When NbPt₂ (Fd-3m) (using the NbCo₂ cell parameters) is calculated with HSE06, the lowest zone-center optical phonon frequency (negative if imaginary) is -101.8 cm^-1.
When Cd₂Zn₄Se₃Te₃ (P3m1) is calculated with r2SCAN+rVV10, the electron effective mass is 0.11 m_0.